First-principles data

| Crystal | Case | Functional | WBI_min(Rh–OH) | Largest Rh–hydroxide Wiberg bond order | Rhodium–water Wiberg bond order (WBO) |
|---|---|---|---|---|---|
| monoanion [Rh(OH)4(H2O)2]⁻ in water solution | singlet state, octahedral geometry | ωB97M-V/SMD//B3LYP-D4 with no outer waters | 0.41 | 0.53 | 0.23 |